Calculated properties

Within r2SCAN, trigonal Au$_{2}$In$_{2}$Bi (space group P3m1) (lattice fixed to that of Au$_{2}$In$_{2}$Sb) is found to have a N(E) within ~0.2 eV of E$_{F}$ of 0.392 states/eV per atom.

cubic RhSn (space group P2$_{1}$3) (pressure: 4.5 GPa) was studied in r2SCAN, where its computed band gap E$_{g}$ equals 0.00 eV.

tetragonal NiVGe (space group I4/mmm) was studied in SCAN, where its N(E) within ~0.2 eV of E$_{F}$ equals 0.949 states/eV per atom.

cubic TeSe$_{2}$ (space group Pa$\bar{3}$) was studied in HSE06+D3(BJ), where its V/N equals 25.3 Å^3/atom.

Within r2SCAN, tetragonal Co$_{2}$NiAl (space group P4/mmm) is found to have a N(E) within ~0.2 eV of E$_{F}$ of 0.669 states/eV per atom, a Fermi-surface average of v$_{F}$ of 2.490 10⁵ m/s, a spin polarization near E$_{F}$ of -69.46 % and a largest local spin magnetic moment μ$_{spin}$ of 1.599 Bohr magnetons.

Within PBEsol, hexagonal Mn$_{6}$GaGe (space group P$\bar{6}$m2) is found to have a c$_{13}$ of 128.8 GPa, a c$_{33}$ of 390.1 GPa, a c$_{44}$ of 44.91 GPa, a largest local spin magnetic moment μ$_{spin}$ of 1.302 Bohr magnetons, a Poisson's ratio ν$_{H}$ in the Hill approximation of 0.409 and a longitudinal sound speed in the polycrystalline material of 5.543 km/s.

FeSi-type RuSi (space group P213) (-0.75% biaxial strain in the (111) plane) was studied in HSE06, where its V/N equals 12.7 Å^3/atom.

Within r2SCAN, BaMgZnBi2 (space group Cmc21) is found to have an E$_{f}$ of -0.57 eV/atom.